Al2PtPd (P4/mmm) was studied in LDA (remark: doubtful: it includes the strain energy of another functional's geometry), where its E_form equals -0.92 eV/atom.
Within r²SCAN, Ga5PN3Sb (Imm2) is found to have an E_form of -0.20 eV/atom.
CaGeIn4O8 (R3m) was studied in TM (remark: doubtful: it includes the strain energy of another functional's geometry), where its E_form equals -1.81 eV/atom.
Al4GaP2N3 (C2) was studied in r²SCAN, where its E_form equals -0.94 eV/atom.